{"formula": "monoclinic Sm3ONSe2", "sg": "#12", "xc": "r²SCAN shifted to the HSE06 gap", "remark": "4f levels left out", "onset of direct absorption at 1 per μm [eV]": 3.14, "calculated onset above band gap [eV]": 0.28, "onset of direct absorption at 10 per μm [eV]": 3.32, "direct absorption at 589 nm [per μm]": 0.00, "efficiency of an ideal solar cell 0.5 μm thick by direct absorption [%]": 3.7}
{"formula": "monoclinic K3Ho2YSe6", "sg": "#12", "xc": "r²SCAN+rVV10 shifted to the HSE06 gap", "remark": "4f levels left out", "onset of direct absorption at 1 per μm [eV]": 3.59, "calculated onset above band gap [eV]": 0.85, "onset of direct absorption at 10 per μm [eV]": 3.68, "direct absorption at 589 nm [per μm]": 0.00, "efficiency of an ideal solar cell 0.5 μm thick by direct absorption [%]": 0.7}